Simulation summary

Formula; Space group; Functional; Bulk modulus [GPa]
InGaSb₂; No. 122; r2SCAN+rVV10; 51
ZnSnN2; P31m; r2SCAN+rVV10; 153
RbAl9Ti2O18; P-3m1; r2SCAN; 50
Zr₂GeO₆; No. 15; PBEsol; 203
SrCu₉Al₄; No. 161; r2SCAN; 109
Zn₁₁Fe₆Ti₆O₃₂; No. 12; r2SCAN+U; 171
MgAl₂SnP₄; No. 82; r2SCAN; 76
Mo₅N₃; No. 194; r2SCAN; 337
Cs2Mg19Te20; P-4m2; r2SCAN+rVV10; 35
RbBe₂Al₇V₂O₁₈; No. 166; r2SCAN; 62
Zn2InAlAs2S2; P21; r2SCAN; 68
K₅Mo₄SbO₁₆; No. 2; r2SCAN; 31
Ag4InNbS6; P3; r2SCAN; 66
Na₄CuSc₂In₃ZrS₁₂; No. 10; r2SCAN+rVV10; 52
Sr₉Ir₅O₂₄; No. 167; r2SCAN; 85
RePt3; R-3m; r2SCAN+rVV10; 312